| crystal | symmetry | case | functional | remark | quadrupolar coupling constant of ⁹¹Zr [MHz] |
|---|---|---|---|---|---|
| monoclinic ZrO$_2$ | P2$_1$/c | substitutional C on the O site adjacent to substitutional Ta on the Zr site, charge 0, spin 1/2, on the O site with 4 Zr at a mean 2.21 Å, about C1 symmetry, nucleus: Zr with 6 O at 2.04 to 2.31 Å and 1 C at 2.25 Å, 2.25 Å from the atom with the most spin | PBEsol on HSE06 geometries | not checked against measurements; this charge is never the stable one | -24.9 |